Crystal & Symmetry & System & Method & Remark & avg. NN distance r$_{NN}$ [Å] & Shortest center-to-vertex distance in the Ge coordination polyhedron [Å] \\
\hline
GaMnGe & P4/nmm & under biaxial strain of +3.6% in the (001) plane, other dimensions fixed & DFT-PBEsol & doubtful & 2.515 & 2.494 \\